r2SCAN ΔSCF on r2SCAN+rVV10 geometries predicts that a C atom (in C8H13HfO; bonded to 3 H and O) of the adsorbed product of the step O-H* + Hf(MeCp)2Me(OMe) → O-Hf(MeCp)Me(OMe)* + MeCpH on α-cristobalite SiO2(101) with 4.9 single silanols per nm² (coverage 0.61 per nm²) (remark: not checked against measurements; the product may have lower forms) has a core-level C 1s binding-energy shift (relative to C bonded to 3 H and O in gaseous Hf(MeCp)2Me(OMe)) of 0.18 eV, an initial-state part of the C 1s shift (relative to C bonded to 3 H and O in gaseous Hf(MeCp)2Me(OMe)) of 0.71 eV and a final-state (screening) part of the C 1s shift (relative to C bonded to 3 H and O in gaseous Hf(MeCp)2Me(OMe)) of -0.53 eV.
RPBE ΔSCF on r2SCAN+rVV10 geometries gives a C atom (in CHOS; bonded to H, O and S) of reacted COS (turned into CHOS (with H from the slab, on Ru)) on Ru(0001)-(1×1)-H with H in all fcc hollows (coverage 0.99 per nm²) (remark: not checked against measurements; other products may be lower) a C 1s core-electron binding energy shift (ΔCEBE) from the C with bonded neighbours O and S in COS vapour, once the pre-adsorption work function is added to the surface value of -4.26 eV.